Calculated properties

With PBEsol, we obtain for MnPd2Pt2Ni3 (P4/nmm) (2 + 2 superlattice) a mean atomic volume of 13.0 Å3/atom.